Calculated properties

| formula | system | method | remark | result |
|---|---|---|---|---|
| 180° ferroelectric domain wall parallel to (010) in the polar orthorhombic (Pca2_1) phase of HfO$_2$ | with the tetragonal pattern reversed and the polar layers in register, which is locally Pbca, strained across the polar axis by +3% along a and 0% along b | HSE06 on r²SCAN+rVV10 geometries | not checked against measurements | calculated band gap (of a single domain, on the supercell's k-mesh) 6.12 eV; calculated band gap (with the walls, on the supercell's k-mesh) 5.99 eV; upward shift of the valence band top from its single-domain position -0.01 eV; ΔE$_{CBM}$ (vs. single domain) -0.14 eV |
| polar o-HfO$_2$ with 6.25% of the cations replaced by Ce | epitaxially strained to the (001) plane of the polar phase at 0% biaxial strain, in its own lowest-energy orientation, single Hf$_{30}$Ce$_2$O$_{64}$ SQS | HSE06 on r²SCAN+rVV10 geometries | not checked against measurements | calculated band gap (counting any defect levels) 4.01 eV |
| wz-AlN:Mg,Hf with 16.7% Mg and 16.7% Hf as percentages of all cation sites | (0001) film, -1% biaxial strain, one Al$_{32}$Mg$_8$Hf$_8$N$_{48}$ SQS | r²SCAN+rVV10 | the same calculation in HSE06 missed its lab check | calculated band gap (counting any defect levels) 2.69 eV |
| SnS$_2$/CuInP$_2$Se$_6$ heterostructure (monolayer on polar monolayer) | √3×√3 supercell stacked on 1×1 with a 30° rotation, lattice mismatch taken up by the polar layer, whose dipole points away from the SnS$_2$ on its side without Cu | HSE06 on r²SCAN+rVV10 geometries | not checked against measurements | calculated band gap 1.43 eV |
| single layer of SnS-type GeS | -2% in-plane biaxial strain, relaxed starting from a polar phase | HSE06 on r²SCAN+rVV10 geometries | not checked against measurements | calculated band gap 2.24 eV |
| an SnS-type monolayer of SnTe | at +2% strain along the armchair axis with the other axis held, relaxed from a polar start | HSE06 on r²SCAN+rVV10 geometries | not checked against measurements | calculated band gap 1.18 eV |
| tetragonal P42/nmc HfO$_2$ with Nd substituting 18.8% of the cation sites and charge-compensating vacancies on 4.69% of the O sites | zero pressure, one Hf$_{26}$Nd$_6$O$_{61}$ SQS | HSE | not checked against measurements; the tetragonal cell is distorted, and is tetragonal only on average; nearer to cubic than to tetragonal; 4f levels left out | calculated band gap (counting any defect levels) 5.66 eV |
| Gd:ZrO$_2$ in the antipolar Pbca phase, 18.8 cation% Gd, with compensating V_O on 4.69% of O sites | zero pressure, one Zr$_{26}$Gd$_6$O$_{61}$ SQS | HSE06 on r²SCAN+rVV10 geometries | not checked against measurements; the antipolar phase is strongly distorted; a more distorted form of the stress-free antipolar phase is lower; 4f levels left out | calculated band gap (counting any defect levels) 4.96 eV |
| TiO$_2$ in the rutile structure | I212121 film in (001) orientation, strained +1% along both in-plane directions | DD-PBE0 on r²SCAN+rVV10 geometries | not checked against measurements; its symmetry isn't settled | calculated band gap 3.06 eV |
| Mg-substituted rutile TiO$_2$ (8-f.u. supercell, 2 Mg_Ti, 2 oxygen vacancies) | lowest-energy configuration found, zero stress, space group P1 | DD-PBE0 on r²SCAN+rVV10 geometries | not checked against measurements; the rutile cell is probably only metastable | calculated band gap 4.43 eV |
| monoclinic (P21/c) Hf0.5Zr0.5O2 with Ga on 6.25% of the cation sites and F on 3.12% of the anion sites | stress-free, one quasi-random Hf15Zr15Ga2O62F2 cell | HSE06 on r²SCAN+rVV10 geometries | not checked against measurements | calculated band gap (counting any defect levels) 5.36 eV |
| Ca-doped, O-deficient Pca2_1 HfO$_2$ with Ca on 3.12% of cation sites and O vacancies on 1.56% (charge-compensating) plus 1.56% (uncompensated) of the O sites | no applied stress, one quasirandom Hf$_{31}$CaO$_{62}$ supercell, lowest-energy route found for polarity inversion of 32 f.u., path unconstrained | HSE06 on r²SCAN+rVV10 geometries | - | calculated band gap (at the transition state) 2.51 eV |
| Hf$_{0.5}$Zr$_{0.5}$O$_2$ (polar orthorhombic Pca2₁) doped with La on 6.25% of the cation sublattice and charge-balanced by vacancies on 1.56% of O sites | epitaxially strained to the (111) plane of the polar phase at -3% biaxial strain, in its own lowest-energy orientation, single Hf$_{15}$Zr$_{15}$La$_2$O$_{63}$ SQS | r²SCAN+rVV10 | not checked against measurements | calculated band gap (counting any defect levels) 4.15 eV |
| bilayer of α-In2Se3-type Ga2Se3 (fourfold side up) on α-In2Se3-type Ga2Se3 (fourfold side down) in AbBcA BcAaB stacking | stacking order: bottom → top, anions: uppercase | HSE06 on r²SCAN+rVV10 geometries | not checked against measurements | calculated band gap 1.71 eV |
| anatase-phase SnO$_2$ | sp. gr. I41/amd, zero applied stress | HSE06 on r²SCAN+rVV10 geometries | not checked against measurements | calculated band gap 3.45 eV |
| wurtzite AlN with Li on 4.17% of the cation sites and Ta on 4.17% of the cation sites | stress-free, one quasi-random Al44Li2Ta2N48 cell | GGA-PBEsol | the same calculation in HSE06 missed its lab check | calculated band gap (counting any defect levels) 2.45 eV |